First-principles data

TiWAlC (P63mc); PET-OMat-S (machine-learned potential); elastic constant C44: 126.2 GPa; Poisson's ratio (Hill average): 0.232; longitudinal speed of sound in a polycrystal: 6.231 km/s; transverse speed of sound in a polycrystal: 3.680 km/s; elastic Debye temperature: 509.8 K